Computed values

Crystal; Space group; System; Functional; Remark; Result
Mo2W; #139; (001) surface plane, 4.7 Å thick film; EAM (force field); -; surface energy 2.36 J/m2
rhombohedral WS2; -; isolated sheet, 2L; optB88-vdW; -; hole mass (harmonic mean over directions) 0.885 m_e
Mg2Li; #164; Ag atom occupying a Mg lattice site (Ag_Mg) (next to 12 Mg), 1 out of 16; DFT (PBE); doubtful; substitution energy -0.31 eV
InBr; Cmcm; sheet, 1 layer; PBE0@PBE; -; electron affinity 1.92 eV
alpha-CdSO4; -; (100) surface plane, 13.2 Å thick film; DFT (PBE); -; "mean distance to the nearest neighbour 1.622 Å; distance between the film's outermost nuclei 12.21 Å; shortest distance between two atoms 1.486 Å"
TiZrSr2O6; #225; -; DFT (r2SCAN); -; calculated band gap 2.91 eV
In4AsP2Sb; #111; -; DFT (PBEsol); -; "shear modulus (Hill average) 25.75 GPa; Young's modulus (Hill average) 66.97 GPa; highest zone-centre vibration of the computed cell 291.4 cm⁻¹; energy of mixing from In4P3Sb and In4As3Sb in the P-43m structure 2.084 meV/atom; Poisson's ratio (Hill average) 0.300; Vickers hardness (empirical estimate) 3.888 GPa"
ZrTiO4; P2/c; (001) surface, 10.2 Å film; DFT (PBEsol); -; "mean distance to the nearest neighbour 1.929 Å; distance between the film's outermost nuclei 8.616 Å; shortest distance between two atoms 1.796 Å"